Simulation summary

r2SCAN gives beta-potassium carbonate an electronic contribution to the dielectric constant from r2SCAN of 2.25.